| formula | system | method | remark | segregation energy from a substitutional site in bulk RhAl (negative if bound) [eV] |
|---|---|---|---|---|
| Cl substituting for Al at the Σ5 (310)[001] symmetric tilt grain boundary in RhAl with the CsCl structure | one solute per 0.84 nm² of GB, occupying the most loosely packed Al site | DFT-r2SCAN | not checked against measurements | -1.90 |